DFT results

At the rev-vdW-DF2 level, Ru(cymene)(chd) adsorbed on Ru(10-15) precovered with 5.9 O per nm² (1.69 nm² cell, chd: 1,3-cyclohexadiene, cymene: p-cymene) (remark: the layer rearranges into a higher form than its reference, and a lower one may exist; an adsorbed state may be short-lived; it may split as it lands; the search may have missed a lower arrangement of the layer) shows a shortest bond from adsorbate Ru to surface Ru of 2.42 Å, a shortest bond from adsorbate C to surface Ru of 2.13 Å, a longest C-C bond length within the adsorbate of 1.54 Å and a longest Ru-C bond length within the adsorbate of 2.40 Å.